crystal; system; method; remark; result
surface reaction HfF(ads) → Hf(ads) + F(ads) on Hf/N-terminated HfN(100); -; optB88-vdW//rev-vdW-DF2; the same calculation in rev-vdW-DF2 missed its lab check; transition-state energy relative to the adsorbed reactant 1.18 eV
surface reaction SiH2I2(ads) → SiH2I(ads) + I(ads) on Co/Si-terminated CoSi(100) initially covered with 8.5 Cl adatoms per nm²; 1.17 nm² cell; r²SCAN+rVV10//rev-vdW-DF2; "the same calculation in rev-vdW-DF2 missed its lab check on clean surfaces' barriers; the surface itself rearranges; it may split as it lands; the saddle has no imaginary mode on a rigid slab; the layer rearranges into a higher form than its reference, and a lower one may exist; the barrier may be too low, as DFT didn't follow the whole path; the slab's lower magnetic state isn't used"; transition-state energy relative to the adsorbed reactant 2.42 eV
dissociation of adsorbed SiH2I2 into SiH2I* and I* on the Ru/Si-terminated (110) surface of CsCl-type RuSi at an I precoverage of 5.1 nm⁻²; 0.97 nm² cell; RPBE//rev-vdW-DF2; "the barrier may be too low, as DFT didn't follow the whole path; the reactant is unbound in this method, so this means little"; transition-state energy relative to the adsorbed reactant 1.11 eV
the reaction TiI4* → TiI3* + I* on Al-terminated Al3Ti(110) precovered with 17.9 Ti per nm²; 1.4 nm² cell; RPBE//rev-vdW-DF2; "the program warned about an electronic state; it may split as it lands"; transition-state energy relative to the adsorbed reactant 0.03 eV
reaction Zr(CH3)2Cp2* → Zr(CH3)Cp2* + CH3* on Al-terminated D023-ZrAl3(110); -; r²SCAN+rVV10//rev-vdW-DF2; "the same calculation in rev-vdW-DF2 missed its lab check; the barrier may be too low, as DFT didn't follow the whole path; the barrier may be far too high, as the path may not begin at the reactant's lowest pose"; "transition-state energy relative to the adsorbed reactant 0.60 eV; transition-state level on the energy profile, with the gas-phase reactant as zero -0.25 eV"
the reaction Ru(cymene)(tmm)* → Ru(cyclo[C(C(CH3)2)CHCHC(CH3)CHCH])(tmm)* + H* on Ru(0001) precovered with 3.8 NH per nm²; 1.59 nm² cell, cymene: p-cymene, tmm: trimethylenemethane; r²SCAN+rVV10//rev-vdW-DF2; the same calculation in rev-vdW-DF2 missed its lab check on clean surfaces' barriers; "transition-state energy relative to the adsorbed reactant 0.37 eV; ΔΔE_TS (covered − clean, each vs. gas phase) 1.07 eV"
*Ti(CH₃)₂ → *Ti(CH₂)(CH₃) + *H on the Si/Ti-terminated Ti₅Si₃(0001) facet; -; r²SCAN+rVV10//rev-vdW-DF2; "the same calculation in rev-vdW-DF2 missed its lab check; run without spin, with rev-vdW-DF2's change with spin added; the program warned about an electronic state"; transition-state energy relative to the adsorbed reactant 0.73 eV
reaction Co(tmeda)(C2H5)Cl* → Co(tmeda)Cl* + C2H5* on Co(0001); tmeda: tetramethylethylenediamine; rev-vdW-DF2; "this method missed its lab check; the path may rise further; the barrier may be far too high, as the path may not begin at the reactant's lowest pose; only an estimate, as no saddle converged"; transition-state energy relative to the adsorbed reactant 0.93 eV
reaction Al(acac)(CH3)* → Al(acac)* + CH3* on Al/Cu-terminated η2-CuAl(001) (axes b < c < a); acac: acetylacetonate; optB88-vdW//rev-vdW-DF2; "the same calculation in rev-vdW-DF2 missed its lab check; the barrier may be too low, as DFT didn't follow the whole path; a much lower path may exist"; transition-state energy relative to the adsorbed reactant 1.83 eV
reaction Ni(dmap)* → Ni(CH3N(CH3)CH2C(CH3)O)* + H* on Al-terminated NiAl(100); dmap: 1-dimethylamino-2-propoxide; rev-vdW-DF2; "this method missed its lab check; the barrier may be too low, as DFT didn't follow the whole path"; transition-state energy relative to the adsorbed reactant 1.39 eV
the reaction Ir(EtCp)(cod)* → Ir(cod)* + (EtCp)* on Ir(211) precovered with 5.5 H per nm²; 1.82 nm² cell, cod: 1,5-cyclooctadiene; r²SCAN+rVV10//rev-vdW-DF2; "the same calculation in rev-vdW-DF2 missed its lab check on clean surfaces' barriers; an adsorbate's ring lies on the surface, and has nearly left its metal; the barrier may be far too high, as the path may not begin at the reactant's lowest pose; DFT didn't follow the whole path"; transition-state energy relative to the adsorbed reactant 2.76 eV
surface reaction SiF2_ads → SiF_ads + F_ads on CoSi2(110), Co/Si termination; -; rev-vdW-DF2; this method missed its lab check; "transition-state energy relative to the adsorbed reactant 0.70 eV; transition-state level on the energy profile, with the gas-phase reactant as zero -1.24 eV"
CH2CF2* → CHCF2* + H* on Rh(100); -; rev-vdW-DF2; this method missed its lab check; "transition-state energy relative to the adsorbed reactant 0.49 eV; transition-state level on the energy profile, with the gas-phase reactant as zero -0.90 eV"
splitting of surface-bound SiCl3I into surface-bound SiCl3 and one iodine adatom on the silicon/titanium-terminated (131) face of C54 TiSi2 (a-axis shortest, c-axis longest); -; optB88-vdW//rev-vdW-DF2; "the same calculation in rev-vdW-DF2 missed its lab check; an adsorbate has partly split; it probably has a faster way to split"; transition-state energy relative to the adsorbed reactant 0.20 eV
MoBr4(a) → MoBr3(a) + Br(a) on the Mo(110) surface with a preadsorbed hydrogen density of 10.7 atoms/nm²; 1.12 nm² cell; r²SCAN+rVV10//rev-vdW-DF2; "the same calculation in rev-vdW-DF2 missed its lab check on clean surfaces' barriers; it may split as it lands"; transition-state energy relative to the adsorbed reactant 0.74 eV
reaction Si3H8* → SiH3SiH2* + SiH3* on Si-terminated PtSi(011) (axes b < a < c) precovered with 3.8 CH2CHCH2 per nm²; 1.58 nm² cell; optB88-vdW//rev-vdW-DF2; "the same calculation in rev-vdW-DF2 missed its lab check on clean surfaces' barriers; the layer rearranges into a higher form than its reference, and a lower one may exist; a lower path, on which other bonds change too, may exist"; "transition-state energy relative to the adsorbed reactant 2.19 eV; Ea of the reverse step, with the products adsorbed apart as the reference 3.21 eV; transition-state level on the energy profile, with the gas-phase reactant as zero 1.54 eV"
*CNH → *CN + *H on Ni2Al3(10-11) (Al-terminated); -; rev-vdW-DF2; this method missed its lab check; transition-state energy relative to the adsorbed reactant 1.51 eV
reaction Ti(CH3)Cl3* → TiCl3* + CH3* on Al-terminated γ-TiAl(110) precovered with 6.6 C2H5 per nm²; 1.37 nm² cell; optB88-vdW//rev-vdW-DF2; "the same calculation in rev-vdW-DF2 missed its lab check on clean surfaces' barriers; the surface itself rearranges; an adsorbed state may be short-lived; the barrier may be far too high, as the path may not begin at the reactant's lowest pose; the layer rearranges into a higher form than its reference, and a lower one may exist; may include a further rebuilding of the surface"; transition-state energy relative to the adsorbed reactant 3.23 eV
SiH2Cl2(a) → SiH2Cl(a) + Cl(a) on Si-terminated TaSi2(10-12) predosed to a coverage of 7.9 Br atoms/nm²; 1.53 nm² cell; r²SCAN+rVV10//rev-vdW-DF2; "the same calculation in rev-vdW-DF2 missed its lab check on clean surfaces' barriers; the surface itself rearranges; an adsorbed state may be short-lived; it may split as it lands; the layer has a lower arrangement that the search missed; the layer rearranges into a higher form than its reference, and a lower one may exist; may include a further rebuilding of the surface; only an estimate, as no saddle converged"; transition-state energy relative to the adsorbed reactant 2.54 eV
reaction Ti(CH3)Cp2* → Ti(CH3)(Cp)* + (Cp)* on N/Ti-terminated TiN(100); -; optB88-vdW//rev-vdW-DF2; the same calculation in rev-vdW-DF2 missed its lab check; transition-state energy relative to the adsorbed reactant 0.13 eV
the reaction Al(C2H5)Cl2* → AlCl2* + C2H5* on Al/Cu-terminated θ-CuAl2(101); -; r²SCAN+rVV10//rev-vdW-DF2; the same calculation in rev-vdW-DF2 missed its lab check; "transition-state energy relative to the adsorbed reactant 0.81 eV; transition-state level on the energy profile, with the gas-phase reactant as zero -0.91 eV"
CH3CH2CH2_ad → CH3CHCH2_ad + H_ad on the (010) facet of ScSi terminated by both Sc and Si (axis lengths c < a < b); -; optB88-vdW//rev-vdW-DF2; the same calculation in rev-vdW-DF2 missed its lab check; transition-state energy relative to the adsorbed reactant 0.77 eV
the reaction TiCpCl2* → TiCpCl* + Cl* on Si-terminated TiSi(210) (axes b < c < a); -; rev-vdW-DF2; this method missed its lab check; transition-state energy relative to the adsorbed reactant 0.46 eV
the reaction CH3NH2* → CH2NH2* + H* on Al/Ru-terminated RuAl(110); -; optB88-vdW//rev-vdW-DF2; the same calculation in rev-vdW-DF2 missed its lab check; "transition-state energy relative to the adsorbed reactant 0.80 eV; transition-state level on the energy profile, with the gas-phase reactant as zero -0.44 eV"